Si₂CN₄ (space group Aea2), zinc substitutional on silicon / DD-RSH-CAM (remark: this charge state isn't settled) / minimum Zn–N interatomic distance in charge state -4: 1.94 angstrom / distance of the Zn atom from the lattice site, charge -4: 0.14 angstrom